According to r2SCAN+SOC, TaNb5W2 in I4/mmm has an electronic DOS in a window of about ±0.2 eV centered on the Fermi energy of 1.062 states/eV per atom.

At the DFT (PBEsol) level, the Ca-Pt-Pd-Ga compound CaPtPdGa₅ in #44 shows an electronic DOS in a window of about ±0.2 eV centered on the Fermi energy of 0.292 states/eV per atom.

At the DFT (LDA) level, EuCd₂Sb₂ (europium cadmium antimonide) in #164 shows an electronic DOS in a window of about ±0.2 eV centered on the Fermi energy of 0.399 states/eV per atom, a spin polarization around the Fermi energy of 87.76 % and a largest local spin magnetic moment μ_spin of 6.770 μB.

According to DFT (PBEsol), the Hf-Au compound Hf₂Au₃ in #129 has an electronic DOS in a window of about ±0.2 eV centered on the Fermi energy of 0.356 states/eV per atom.